DFT results

With PBEsol, we obtain for a (110) slab of BC$_{2}$P (about 11 Å thick ({112} on the underlying tetragonal axes), with In for the outermost B) (remark: doubtful: the gap is so narrow that the bands may be crossed or inverted) a computed VBM–CBM gap of 0.11 eV.